Computed values

Q: What does r²SCAN give for a Ga atom (bonded to 4 O; 3.30 Å from the defect) at an O vacancy holding two H (charge 0; as two H on metals; the missing O was bonded to 4 In; nearest metals In at 2.1 Å, In at 2.3 Å, In at 2.3 Å, In at 2.5 Å and Zn at 3.5 Å) in low-density a-InGaZnO4 model with ρ = 5.53 g·cm⁻³ (remark: not checked against measurements; a learned potential made the glass; the structure isn't a minimum in HSE06; with the core hole its sign may differ)?
A: The Ga 1s binding energy shift in the initial-state approximation, relative to the Ga mean in the pristine film is 0.04 eV and the Ga 1s BE shift (initial state only, same atom, defective minus pristine) is -0.17 eV.